Computed values

| compound | case | functional | remark | result |
|---|---|---|---|---|
| amorphous ternary oxide containing gallium and zinc in a mole ratio of 1 to 5 | Zn atom (bonded to 4 O; 3.04 Å from the defect) at an O vacancy holding one H (charge +1; as H on metal; the missing O was bonded to 1 Ga and 2 Zn; nearest metals Zn at 1.7 Å, Zn at 1.8 Å, Ga at 2.9 Å, Zn at 3.0 Å and Zn at 3.5 Å) | r2SCAN meta-GGA | such values missed their lab check; a learned potential made the glass; the sign means little, as η is near 1 | quadrupole coupling C_Q of ⁶⁷Zn -25.2 MHz; field-gradient asymmetry η 0.92 |
| amorphous ternary oxide containing gallium and zinc in a mole ratio of 1 to 2 | Zn atom (bonded to 4 O; 3.92 Å from the defect) at an O vacancy holding one H (charge -1; as H on metal; the missing O was bonded to 4 Zn; nearest metals Zn at 1.7 Å, Zn at 2.0 Å, Zn at 2.3 Å, Zn at 2.7 Å and Zn at 3.3 Å) | HSE06 on r2SCAN geometries | such values missed their lab check; a learned potential made the glass; it may ionize in a larger cell; metals trap two of the electrons, and in HSE06 such forms are almost never as stable as charge +1; includes a lasting rearrangement of the glass | quadrupole coupling C_Q of ⁶⁷Zn -17.1 MHz |